At the optPBE-vdW level, PtNiVSi3 (I2_12_12_1, no. 24) (remark: doubtful: it includes the strain energy of another functional's geometry) shows an enthalpy of mixing ΔH_mix from the P-4m2 end members VNi2Si3 and VPt2Si3 of 9.056 meV/atom.